Computed values

| compound | case | theory | remark | lowest unoccupied level of the slab's upper half (relative to vacuum) [eV] |
|---|---|---|---|---|
| F/NH-terminated β-Si3N4(0001) (6.0 F/nm², 6.0 NH/nm²) after adsorption of 1.3 HF/nm² | cell area 1.50 nm² | r²SCAN+rVV10 | a rebuilt layer, which a real surface needn't reach | -0.74 |